{"compound": "Zr4TiAl3", "space_group": "Fmmm", "method": "optB88-vdW", "density of states within about 0.2 eV of the Fermi energy [states/eV per atom]": 0.966, "spin polarization near EF [%]": -8.33, "highest spin moment of any atom [μ_B]": 0.623}
{"compound": "Ni3N", "space_group": "P6322", "system": "-0.5% uniaxial strain along [1-100]", "method": "r²SCAN+rVV10", "density of states within about 0.2 eV of the Fermi energy [states/eV per atom]": 0.568}
{"compound": "TaNi₃", "space_group": "Pm3̄m", "system": "on the lattice of TaRh3", "method": "r2SCAN", "density of states within about 0.2 eV of the Fermi energy [states/eV per atom]": 1.491, "average vF [10⁵ m/s]": 1.211, "spin polarization near EF [%]": 62.31, "stiffness matrix element C11 [GPa]": 82.76, "stiffness matrix element C12 [GPa]": 99.36, "stiffness matrix element C44 [GPa]": -3.08}
{"compound": "ZrNb2Mn", "space_group": "P4/mmm", "method": "HSE06", "density of states within about 0.2 eV of the Fermi energy [states/eV per atom]": 0.698, "average vF [10⁵ m/s]": 4.826}
{"compound": "Pt3Mg", "space_group": "I4/mmm", "method": "TM", "density of states within about 0.2 eV of the Fermi energy [states/eV per atom]": 1.111, "average vF [10⁵ m/s]": 2.543}
{"compound": "VS3", "space_group": "Cmcm", "method": "r²SCAN+D3(BJ)", "remark": "not the ground state; doubtful: a missing or small moment may come from starting with too little spin, or none", "density of states within about 0.2 eV of the Fermi energy [states/eV per atom]": 0.498}
{"compound": "BaPd2Sb2", "space_group": "I4/mmm", "system": "+3.6% uniaxial strain along [100], other dimensions held", "method": "LDA", "density of states within about 0.2 eV of the Fermi energy [states/eV per atom]": 0.412, "energy difference ΔE with respect to the unstrained lattice [meV atom⁻¹]": 12.86, "tension-positive uniaxial stress [GPa]": 4.583}
{"compound": "CoNi₂Ga₃", "space_group": "P4/mmm", "method": "LDA", "density of states within about 0.2 eV of the Fermi energy [states/eV per atom]": 0.535}